Calculated properties

At the DFT-r2SCAN level, In5AlNAs5 [Cm] shows a computed band gap Eg of 0.00 eV.
According to DFT-PBEsol, La5CoSn [P4/mmm, no. 123] (-1.2% equibiaxial strain in (001)) has a reflectivity R(λ = 589 nm) of 62.79 %, a real part of the complex refractive index at 589 nm of 2.831, an extinction coefficient at 589 nm of 3.970, a real part of the complex refractive index at 193 nm of 0.805 and an extinction coefficient at 193 nm of 2.125.
At the HSE06+D3 level, C2H12Ga2N2 [P21/c, no. 14] shows a cell volume per atom of 9.7 Å^3/atom.
According to HISS, Zr3Pt4Sb4 [I-42m, no. 121] has a computed direct band gap of 1.990 eV.
At the DFT-PBEsol level, Zr2Rh4NiPd [Cmmm, no. 65] shows a formation energy of -0.67 eV/atom.
According to DFT-r2SCAN, Ba2GaNbO6 [Fm-3m, no. 225] has a cell volume per atom of 13.1 Å^3/atom.
At the DFT-r2SCAN level, MgCo2O3 [Cmmm] shows a magnetic moment of 0.80 Bohr magnetons per atom.
In the lab, unstrained SnS2 (berndtite, P-3m1) shows a band gap of 2.1 eV. According to DFT-r2SCAN, SnS2 [R-3m, no. 166] (-2.4% strain applied along the [1-100] axis) has a computed band gap Eg of 1.47 eV.